C2 Cr1 Ge2 Mn4 V1 (Amm2); r2SCAN; crystallographic density Dx 6.90 g/cm^3; decomposition energy ΔEd (compound minus competing phases) 86 meV/atom; cohesive energy Ec 4.56 eV atom⁻¹; total density of states (TDOS) at EF 0.42 per eV per atom
Bi2O3 (P21/c); r2SCAN; crystallographic density Dx 8.34 g/cm^3; decomposition energy ΔEd (compound minus competing phases) 29 meV/atom; cohesive energy Ec 3.84 eV atom⁻¹ [experimental value: density 9.371 g/cm³ (α (bismite), 298 K, X-ray density), cohesive energy 1735.6 kJ/mol (298.15 K, enthalpy of atomisation at 298 K)]
B8 Hf5 Mg3 (P-3m1); r2SCAN; crystallographic density Dx 8.41 g/cm^3; decomposition energy ΔEd (compound minus competing phases) 11 meV/atom; cohesive energy Ec 6.20 eV atom⁻¹; total density of states (TDOS) at EF 0.16 per eV per atom
F2 Pd5 Si2 (P2_1); r2SCAN; crystallographic density Dx 7.09 g/cm^3; decomposition energy ΔEd (compound minus competing phases) 132 meV/atom; cohesive energy Ec 4.72 eV atom⁻¹; total density of states (TDOS) at EF 0.27 per eV per atom
Fe3 Li2 O5 (Pnna); r2SCAN+U; crystallographic density Dx 3.89 g/cm^3; decomposition energy ΔEd (compound minus competing phases) 35 meV/atom
Ca3 Mn4 O12 Sr1 (Pmc2_1); r2SCAN+U; crystallographic density Dx 4.91 g/cm^3
N2 Ti1 Y2 (Cmm2); r2SCAN; crystallographic density Dx 5.38 g/cm^3; decomposition energy ΔEd (compound minus competing phases) 34 meV/atom; cohesive energy Ec 6.08 eV atom⁻¹; total density of states (TDOS) at EF 0.26 per eV per atom
Ga3 O6 Sc1 (C2/m); r2SCAN; crystallographic density Dx 5.22 g/cm^3; decomposition energy ΔEd (compound minus competing phases) 13 meV/atom; cohesive energy Ec 5.48 eV atom⁻¹
S2 Sc1 Zr1 (P6_3/mmc); r2SCAN+rVV10; crystallographic density Dx 4.69 g/cm^3; decomposition energy ΔEd (compound minus competing phases) 73 meV/atom; cohesive energy Ec 6.05 eV atom⁻¹; total density of states (TDOS) at EF 0.52 per eV per atom
Eu1 O4 Pr1 Ti1 (Pccn); r2SCAN+U; crystallographic density Dx 6.94 g/cm^3; decomposition energy ΔEd (compound minus competing phases) 22 meV/atom
Cd2 P4 Si1 Sn1 (I-4); r2SCAN; crystallographic density Dx 4.41 g/cm^3; decomposition energy ΔEd (compound minus competing phases) 4 meV/atom; cohesive energy Ec 3.18 eV atom⁻¹
Bi2 Ca1 S6 Zr1 (C2/m); r2SCAN; crystallographic density Dx 4.59 g/cm^3; decomposition energy ΔEd (compound minus competing phases) 22 meV/atom; cohesive energy Ec 4.23 eV atom⁻¹
Cu2 O5 Se1 (C2/m); r2SCAN+rVV10; crystallographic density Dx 4.80 g/cm^3; cohesive energy Ec 3.88 eV atom⁻¹
Bi2 O7 Ru1 (P-1); r2SCAN+rVV10; crystallographic density Dx 7.61 g/cm^3; decomposition energy ΔEd (compound minus competing phases) 158 meV/atom; cohesive energy Ec 4.13 eV atom⁻¹; total density of states (TDOS) at EF 0.09 per eV per atom
Ga1 N3 Zn3 (P2_1/c); r2SCAN; crystallographic density Dx 6.31 g/cm^3; decomposition energy ΔEd (compound minus competing phases) 35 meV/atom; cohesive energy Ec 3.26 eV atom⁻¹
Mo1 O4 Pa1 (I4_1md); r2SCAN; crystallographic density Dx 7.88 g/cm^3; decomposition energy ΔEd (compound minus competing phases) 108 meV/atom; cohesive energy Ec 6.82 eV atom⁻¹